DFT results

Calculations on the recoil ejection of Ge from the surface of adsorbate-free rutile GeO₂(110) (Ge knocked outward at 0° to the surface normal, starting 1.09 Å below the highest atom, 6 Ge-O bonds to the substrate, 1.07 nm² supercell at 0 K) with DFT-r2SCAN (remark: not checked against measurements) yield an unrelaxed removal energy of neutral Ge (all atoms fixed) of 15.72 eV.
Calculations on the recoil ejection of CuBr from the surface of initially adsorbate-free Cu(111) slab with Br added at an areal density of 13.7 nm⁻² (CuBr kicked as a unit along the outward surface normal, shared ligands included, bound by 3 Cu-Br and 1 Br-Cu bonds, Cu 1.39 Å below the topmost atom, 0.66 nm² supercell, T = 0 K) with RPBE on r2SCAN geometries (remark: the same calculation in r2SCAN missed its lab check on differences between elements' cohesive energies; may be of another electronic state than r2SCAN's) yield a neutral CuBr removal energy at frozen geometry of 2.47 eV.
Calculations on the recoil ejection of F from the surface of initially adsorbate-free Mo(100) slab with F added at an areal density of 5.1 nm⁻² (outward normal impulse on an outermost fluorine atom bound to the surface via 2 molybdenum neighbors, 0.79 nm² simulation cell at 0 K) with PBEsol on r2SCAN geometries (remark: the same calculation in r2SCAN missed its lab check on differences between elements' cohesive energies) yield an unrelaxed removal energy of neutral F (all atoms fixed) of 5.94 eV.
Calculations on the recoil ejection of C from the surface of diamond(111), with one H on each top C atom (outward normal recoil of C (4 C-C surface bonds, depth 1.59 Å below the top atom), cell area 0.88 nm², 0 K) with DFT-r2SCAN (remark: this method missed its lab check on differences between elements' cohesive energies) yield an unrelaxed removal energy of neutral C (all atoms fixed) of 15.20 eV.
Calculations on the recoil ejection of HF from the surface of a-HfO₂ dosed with 10.0 HF per nm², starting from the bare surface (recoil group: whole HF, direction: outward normal, surface attachment: 1 F-Hf bond, depth of group's F below highest atom: 1.84 Å, cell: 1.19 nm², temperature: 0 K) with r2SCAN+rVV10 on r2SCAN geometries (remark: not checked against measurements; a learned potential made the glass) yield a neutral HF removal energy at frozen geometry of 1.77 eV.
Calculations on the recoil ejection of NH from the surface of (0001) surface of β-Si₃N₄ bearing 6.0 F and 6.0 NH per nm² (kick 25° from the outward normal at a random open azimuth to the group NH as a whole, which has 2 N-Si bonds to the surface and whose N lies 1.32 Å below the highest atom, 1.50 nm² cell at 0 K) with HSE06 on r2SCAN geometries (remark: not checked against measurements) yield a neutral NH removal energy at frozen geometry of 7.58 eV.
With DFT-r2SCAN, we obtain for the recoil ejection of S2MoF3 from the surface of 1L MoS₂ + 2.9 F nm⁻² (whole S₂MoF₃ group kicked along the outward surface normal, 2 S–Mo bonds to the surface, group's S atom 3.93 Å below the topmost atom, 1.40 nm² cell, 0 K) (remark: not checked against measurements) a neutral S₂MoF₃ removal energy at frozen geometry of 3.04 eV.
With r2SCAN+rVV10 on r2SCAN geometries, we obtain for the recoil ejection of Ga from the surface of reconstructed β-Ga₂O₃(010) without any termination (recoil of an Ga lying 0.29 Å below the topmost atom (4 Ga-O bonds to the surface) at 50° to the outward normal, random open azimuth, 1.37 nm² supercell at 0 K) (remark: not checked against measurements) an unrelaxed removal energy of neutral Ga (all atoms fixed) of 11.38 eV.
With RPBE on r2SCAN geometries, we obtain for the recoil ejection of AlF from the surface of fluorinated α-Al₂O₃(11̄02) (terminal F 8.2 nm⁻², bridging F 8.2 nm⁻²) (kick along the outward surface normal applied to AlF as a unit, 3 Al-O and 2 Al-F surface bonds, Al 1.57 Å beneath the topmost atom, 1.22 nm² supercell, T = 0 K) (remark: not checked against measurements) a neutral AlF removal energy at frozen geometry of 9.05 eV.
With DFT-r2SCAN, we obtain for the recoil ejection of F from the surface of initially adsorbate-free W(110) slab with F added at an areal density of 4.7 nm⁻² (F knocked outward at 0° to the surface normal, starting 0.12 Å below the highest atom, 3 F-W bonds to the substrate, 0.85 nm² supercell at 0 K) (remark: this method missed its lab check on differences between elements' cohesive energies) an unrelaxed removal energy of neutral F (all atoms fixed) of 5.17 eV.
With DFT-r2SCAN, we obtain for the recoil ejection of SiCl2 from the surface of non-crystalline SiO₂ with OH, rearranged, then with added HCl at an areal density of 4.1 nm⁻² (whole SiCl₂ group kicked along the outward surface normal, 2 Si–O bonds to the surface, group's Si atom 2.29 Å below the topmost atom, 1.45 nm² cell, 0 K) (remark: not checked against measurements; a learned potential made the glass) a neutral SiCl₂ removal energy at frozen geometry of 10.24 eV.
Calculations on the recoil ejection of TiO from the surface of initially bare TiN(100), then modified (N replaced by 2 O: 5.6 per nm²) (kick along the outward normal to the group TiO as a whole with ligands that it shared with its neighbours, which has 1 Ti-N, 3 Ti-O and 1 O-Ti bonds to the surface and whose Ti is outermost, 0.71 nm² cell at 0 K) with DFT-r2SCAN (remark: not checked against measurements) yield a neutral TiO removal energy at frozen geometry of 12.80 eV.
Calculations on the recoil ejection of NH from the surface of AlN(10-10), with one NH2 on each top Al and one H on each top N (kick along the outward normal to the group NH as a whole, which has 3 N-Al bonds to the surface and whose N lies 2.61 Å below the highest atom, 0.93 nm² cell at 0 K) with PBEsol on r2SCAN geometries (remark: not checked against measurements) yield a neutral NH removal energy at frozen geometry of 8.04 eV.